Ti2Fe4SnC (P4/mmm) was studied in r²SCAN (remark: doubtful: the cell and its end members may not have kept one structure), where its energy relative to the composition-weighted average of TiFe2Sn and TiFe2C in their Fm-3m forms equals 153.5 meV/atom.